DFT results

[DFT-r2SCAN] vacancy on an O site with N incorporated, near the interface of Al2O3 on In0.5Ga0.5As(001) with As termination, a-Al2O3, 1.0 Å from interface 1 = upper As-terminated In0.5Ga0.5As(001) surface in contact with Al2O3 (remark: one site in one model; one charge is only metastable; the same calculation in HSE06 missed its lab check): +1/0 CTL relative to the In0.5Ga0.5As VBM = -0.22 eV, +1/-1 CTL relative to the In0.5Ga0.5As VBM = -0.40 eV, 0/-1 CTL relative to the In0.5Ga0.5As VBM = -0.57 eV